First-principles data

When interstitial H in Mg2C3 in Pnnm is calculated with r2SCAN, against HSE06's band edges, the donor ionization energy ΔED from the conduction band edge is 0.96 eV, the deepest defect energy level (above the VBM or below the CBM, whichever is closer) is 0.96 eV and the E_f(H_i⁺, EF = E_VBM) is 0.32 eV. When monoclinic Fe8Co2Ga in C2/m, No. 12 is calculated with r2SCAN, the net magnetic moment μ is 2.27 μB/atom.